Calculated properties

ZnAlAsS (R3m)
functional: MACE-MPA-0 (machine-learned potential)
lowest zone-center optical phonon frequency (negative if imaginary): 77.49 1/cm

LaOsSi$_{3}$ (I4mm), keeping the LaFeSi$_{3}$ lattice
functional: PET-OMat-S (machine-learned potential)
remark: without LO-TO splitting
maximum zone-center phonon frequency (no LO-TO splitting): 423 1/cm